Computed values

r²SCAN ΔSCF on r²SCAN+rVV10 geometries gives a Ru atom (in O2Ru; bonded to 2 O, and to Cl of the surface) of reacted RuO4 (split into ClO2Ru (with Cl from the slab, on Si) and 2 × O (on Si)) on chlorine-terminated silicon (111) with one chlorine atom on each outermost silicon atom (adsorbed at a surface density of 0.87 × 10¹⁴ per cm²) (remark: its lab check passed, but had no case like this; its calibration, in a metal, may not carry over; other products may be lower; less sure, as electrons probably drifted into a level that the hole pulls down; functionals disagree widely; less sure for a transition metal in a compound) a Ru 3d5/2 core-level binding energy (CLBE, from the surface's pre-adsorption vacuum level, aligned to one measured peak) of 287.74 eV.